Hf2SrBaO6 in P4/mmm by vdW-DF-cx => mean electron mass 0.46 electron masses
Na2AlGaSSe3 in P1 by DFT-HSE06 => mean electron mass 0.25 electron masses
Zn5Cd3S6Se2 in P3m1 by DFT-r2SCAN => mean electron mass 0.17 electron masses
ordered Hf0.75Ti0.25S2 in R-3m by rSCAN => mean electron mass 0.63 electron masses
AlIrTiSr in F-43m by DFT-HSE06 (remark: doubtful) => mean electron mass 1.00 electron masses
SnNa2MgSe4 in I-4 by DFT (LDA) => mean electron mass 0.23 electron masses
tantalum(V) oxybromide (TaOBr3) in Aem2 by DFT-r2SCAN => mean electron mass 3.08 electron masses
dolomite-type MgCdC2O6 in R-3 by DFT-PBEsol => mean electron mass 0.92 electron masses
C13H11Br2N2Sb in Cm, under biaxial strain of +1% in the (001) plane by DFT-r2SCAN (remark: doubtful: the cell may not be fully relaxed) => mean electron mass 3.66 electron masses
Ga2In2SSe3 in Pm, -3.6% (001) biaxial strain, out-of-plane dimension fixed by rev-vdW-DF2 => mean electron mass 0.15 electron masses
C8H10N2O6 in P1, +1.2% uniaxial deformation along [100] by SOGGA => mean electron mass 5.26 electron masses
lithium orthovanadate (Li3VO4) in P2/c, using the Li3NbO4 cell parameters by DFT-PBEsol => mean electron mass 3.35 electron masses
tetrabromosilane (SiBr4) in I-43m, external pressure of 0.5 GPa by DFT-r2SCAN => mean electron mass 1.14 electron masses
C10H10F4N2Pt in C2/m by HISS => mean electron mass 1.26 electron masses
lutetium pyrosilicate (Lu2Si2O7) in C2/m, shear strain of +2.25% between the [001] and [010] directions by DFT-PBEsol => mean electron mass 0.46 electron masses
ZnAl4As4S in R3m, -2.4% biaxial strain in the (0001) plane by DFT (LDA) => mean electron mass 0.33 electron masses
TiCu2Se2Te in Imm2, +3% (001) biaxial strain, out-of-plane dimension fixed by DFT-r2SCAN (remark: doubtful: two programs disagree under PBEsol) => mean electron mass 1.54 electron masses
SnMg2SiN4 in I-4 by DFT-r2SCAN => mean electron mass 0.27 electron masses
InHg2LiSe2S2 in P-4 by DFT-r2SCAN => mean electron mass 0.14 electron masses
TiSeS4 in P2/m by r²SCAN+D3(BJ) => mean electron mass 0.35 electron masses
beryllium telluride (BeTe) in F-43m, -1.2% uniaxial deformation along [110] by DFT-r2SCAN => mean electron mass 0.36 electron masses
Zr3Cd2O8 in C2/m, +1.5% (010) biaxial strain, out-of-plane dimension fixed by DFT-r2SCAN => mean electron mass 0.49 electron masses
C18H16S2 in P2_1/c by HSE06+D3(BJ) => mean electron mass 2.66 electron masses
Ba3NiNb2O9 in P-3m1 by DFT-r2SCAN (remark: doubtful) => mean electron mass 1.16 electron masses